Calculated properties

| Compound | Case | Functional | Remark | Result |
|---|---|---|---|---|
| anti-aligned MgBr$_2$-on-SnSe$_2$ bilayer under in-plane interlayer translation from the AbC AcB to the AbC BaC registry | sites lettered from the bottom, anions in capitals, strained to a common lattice | LDA | not checked against measurements | lattice constant 3.765 Å; change in the electrostatic potential step (vacuum above minus below) -16.2 mV; switchable 2D polarization (half the magnitude of the change in the vertical dipole per area) 0.072 pC/m; sliding barrier (out of AbC AcB stacking) 13.54 meV per unit cell; sliding barrier per area (out of AbC AcB stacking) 1.103 meV/Å²; sliding barrier (out of AbC BaC stacking) 10.95 meV per unit cell |
| 5-layer stack of MoSe$_2$ in AbA BcB CaC AbA CaC stacking | sites lettered from the bottom, anions in capitals | rev-vdW-DF2 | not checked against measurements | lattice constant (fixed at the lone layer's) 3.294 Å; electrostatic potential step (vacuum above minus below) -109.5 mV; out-of-plane 2D polarization (positive upward) -0.970 pC/m |
| a 4-layer stack of WSi2N4 in AbBcBbA BcCaCcB CaAbAaC BcCaCcB stacking | sites lettered from the bottom, anions in capitals | optB86b-vdW | not checked against measurements | lattice constant (fixed at the lone layer's) 2.908 Å; electrostatic potential step (vacuum above minus below) 141.2 mV; out-of-plane 2D polarization (positive upward) 1.25 pC/m |
| antiparallel bilayer of ZnCl$_2$ in the CdI$_2$ structure undergoing interlayer sliding from AbC AcB to AbC BaC stacking | sites lettered from the bottom, anions in capitals | optB86b-vdW | not checked against measurements | lattice constant (fixed at the lone layer's) 3.540 Å; change in the electrostatic potential step (vacuum above minus below) -3.2 mV; switchable 2D polarization (half the magnitude of the change in the vertical dipole per area) 0.014 pC/m; peak interlayer shear stress 226 MPa; 2D elastic constant C11 of one layer 44.8 N/m; 2D elastic constant C12 of one layer 16.6 N/m |
| bilayer of α-In2Se3-type Al2Se3 (fourfold side down) sliding from AbBcA BaAcB to AbBcA CbBaC stacking | sites lettered from the bottom, anions in capitals | rev-vdW-DF2 | not checked against measurements | lattice constant (fixed at the lone layer's) 3.765 Å |
| parallel MgCl$_2$-on-PtS$_2$ bilayer undergoing a sliding-induced stacking transition from AbC AbC to AbC BcA | sites lettered from the bottom, anions in capitals, strained to a common lattice | optB86b-vdW | not checked against measurements | lattice constant 3.570 Å; change in the electrostatic potential step (vacuum above minus below) -78.0 mV; switchable 2D polarization (half the magnitude of the change in the vertical dipole per area) 0.345 pC/m; peak interlayer shear stress (out of AbC AbC stacking) 300 MPa |
| CuInP$_2$S$_6$-type AgInP$_2$Se$_6$ monolayer | relaxed from a polar start, dipole pointing down | r²SCAN | not checked against measurements; it has no polar well | lattice constant 6.526 Å; thickness between its outer atomic planes 3.53 Å; electrostatic potential step (vacuum above minus below) 0.001 V |
| bilayer of GaSe-type GaInTe2 (Te-Ga-In-Te from the bottom) sliding from AbbA BccB to AbbA CaaC stacking | sites lettered from the bottom, anions in capitals | optB86b-vdW | not checked against measurements | lattice constant (fixed at the lone layer's) 4.192 Å; change in the electrostatic potential step (vacuum above minus below) 92.9 mV; switchable 2D polarization (half the magnitude of the change in the vertical dipole per area) 0.411 pC/m |
| parallel bilayer of GaSe-type AlS on GaS sliding from AbbA BccB to AbbA CaaC stacking | sites lettered from the bottom, anions in capitals, strained to a common lattice | r²SCAN+rVV10 | not checked against measurements | lattice constant 3.567 Å; biaxial strain of the GaS layer -0.27 %; biaxial strain of the GaSe-type AlS layer 0.27 %; change in the electrostatic potential step (vacuum above minus below) -2.3 mV; switchable 2D polarization (half the magnitude of the change in the vertical dipole per area) 0.010 pC/m; interlayer binding energy (in AbbA CaaC stacking) 14.90 meV/Å² |
| bilayer of α-In2Se3-type Al2Te3 (fourfold side down) sliding from AbBcA BaAcB to AbBcA CbBaC stacking | sites lettered from the bottom, anions in capitals | rev-vdW-DF2 | not checked against measurements | lattice constant (fixed at the lone layer's) 4.094 Å |
| bilayer of α-In$_2$Se$_3$-type Ga$_2$Te$_3$ (fourfold side down) on α-In$_2$Se$_3$-type Ga$_2$Te$_3$ (fourfold side up) sliding from AcBbA BcCaB to AcBbA CaAbC stacking | sites lettered from the bottom, anions in capitals | rev-vdW-DF2 | not checked against measurements; a layer's own planes slip at some shifts, so it may keep its form only by symmetry | lattice constant (fixed at the lone layer's) 4.119 Å |
| 6-layer stack of BN in Ab Bc Ca Bc Ab Bc stacking | sites lettered from the bottom, anions in capitals | r²SCAN+rVV10 | - | lattice constant (fixed at the lone layer's) 2.498 Å; electrostatic potential step (vacuum above minus below) 114.6 mV; out-of-plane 2D polarization (positive upward) 1.015 pC/m |
| parallel-oriented bilayer of MgCl$_2$ undergoing interlayer sliding from AbC AbC to AbC BcA order | sites lettered from the bottom, anions in capitals | optB86b-vdW | not checked against measurements | lattice constant (fixed at the lone layer's) 3.626 Å; peak interlayer shear stress (out of AbC AbC stacking) 216 MPa |
| 1L AgLaP2Se6 (CuInP2S6 prototype) | down-polarized, optimized from a polar initial structure | LDA | not checked against measurements | lattice constant 6.550 Å; thickness between its outer atomic planes 3.45 Å; out-of-plane 2D polarization (positive upward) -2.47 pC/m; electrostatic potential step (vacuum above minus below) -0.279 V |
| 180°-twisted (antiparallel) CdCl$_2$ bilayer whose stacking slides from AbC AcB to AbC BaC | sites lettered from the bottom, anions in capitals | LDA | not checked against measurements | lattice constant (fixed at the lone layer's) 3.747 Å; change in the electrostatic potential step (vacuum above minus below) 16.9 mV; switchable 2D polarization (half the magnitude of the change in the vertical dipole per area) 0.075 pC/m; sliding barrier 12.14 meV per unit cell; sliding barrier per area 0.999 meV/Å²; peak interlayer shear stress 239 MPa |
| bilayer of boron phosphide on MoSSe (Se-Mo-S from the bottom) sliding from AbA Ba to AbA Cb stacking | sites lettered from the bottom, anions in capitals, strained to a common lattice | LDA | not checked against measurements | lattice constant 3.181 Å; change in the electrostatic potential step (vacuum above minus below) 176.8 mV; switchable 2D polarization (half the magnitude of the change in the vertical dipole per area) 0.783 pC/m; sliding barrier (out of AbA Cb stacking) 31.08 meV per unit cell; sliding barrier per area (out of AbA Cb stacking) 3.545 meV/Å²; sliding barrier (out of AbA Ba stacking) 0.61 meV per unit cell |
| AbbA BaaB AccA CaaC-stacked 4-layer GaS | sites lettered from the bottom, anions in capitals | rev-vdW-DF2 | not checked against measurements | lattice constant (fixed at the lone layer's) 3.600 Å; electrostatic potential step (vacuum above minus below) -16.6 mV; out-of-plane 2D polarization (positive upward) -0.147 pC/m |
| a bilayer of SnSSe (S-Sn-Se from the bottom) on SnS2 sliding from AbC AbC to AbC BcA stacking | sites lettered from the bottom, anions in capitals, strained to a common lattice | rev-vdW-DF2 | not checked against measurements | lattice constant 3.715 Å; change in the electrostatic potential step (vacuum above minus below) -0.7 mV; switchable 2D polarization (half the magnitude of the change in the vertical dipole per area) 0.003 pC/m |
| 5-layer stack of InSe in AbbA BccB CaaC BccB CaaC stacking | sites lettered from the bottom, anions in capitals | r²SCAN+rVV10 | - | lattice constant (fixed at the lone layer's) 4.005 Å |
| 0°-aligned GaSe bilayer with one layer shifting laterally from AbbA BccB to AbbA CaaC registry | at -4% biaxial strain, sites lettered from the bottom, anions in capitals | rev-vdW-DF2 | not checked against measurements | lattice constant (fixed at the lone layer's with this strain) 3.631 Å; change in the electrostatic potential step (vacuum above minus below) 43.4 mV; switchable 2D polarization (half the magnitude of the change in the vertical dipole per area) 0.192 pC/m; 2D elastic constant C11 of one layer 95.5 N/m; 2D elastic constant C12 of one layer 27.5 N/m |
| an antiparallel bilayer of CdCl2 on SnSe2 sliding from AbC AcB to AbC BaC stacking | sites lettered from the bottom, anions in capitals, strained to a common lattice | r²SCAN+rVV10 | not checked against measurements | lattice constant 3.815 Å; biaxial strain of the SnSe2 layer -0.03 %; biaxial strain of the CdCl2 layer 0.06 %; change in the electrostatic potential step (vacuum above minus below) 7.1 mV; switchable 2D polarization (half the magnitude of the change in the vertical dipole per area) 0.031 pC/m; interlayer binding energy (in AbC AcB stacking) 12.92 meV/Å² |
| bilayer of ZrSSe (S-Zr-Se from the bottom) on ZrSSe (Se-Zr-S from the bottom) sliding from AcB CbA to AcB AcB stacking | sites lettered from the bottom, anions in capitals | LDA | not checked against measurements | lattice constant (fixed at the lone layer's) 3.657 Å; sliding barrier (out of AcB AcB stacking) 38.23 meV per unit cell; sliding barrier per area (out of AcB AcB stacking) 3.300 meV/Å²; sliding barrier (out of AcB CbA stacking) 0.43 meV per unit cell; peak interlayer shear stress (out of AcB AcB stacking) 525 MPa |
| 6-layer WS$_2$ stacked as AbA BcB CaC AbA CaC AbA (anion sites upper case, cation sites lower case) | sites lettered from the bottom, anions in capitals | optB86b-vdW | not checked against measurements | lattice constant (fixed at the lone layer's) 3.168 Å; electrostatic potential step (vacuum above minus below) -172.6 mV; out-of-plane 2D polarization (positive upward) -1.528 pC/m |
| a bilayer of HfSSe (Se-Hf-S from the bottom) on ZrS2 sliding from AbC AbC to AbC BcA stacking | sites lettered from the bottom, anions in capitals, strained to a common lattice | optB86b-vdW | not checked against measurements | lattice constant 3.662 Å; change in the electrostatic potential step (vacuum above minus below) 11.5 mV; switchable 2D polarization (half the magnitude of the change in the vertical dipole per area) 0.051 pC/m |